Compound, Symmetry, Method, Remark, Mixing energy relative to Ba₂AgLiTe₂F₂ and Ba₂NaLiTe₂F₂ in the P4̄m2 structure [meV per atom]
Ba₄NaAgLi₂Te₄F₄, No. 121, LDA, doubtful: it includes the strain energy of another functional's geometry, 2.844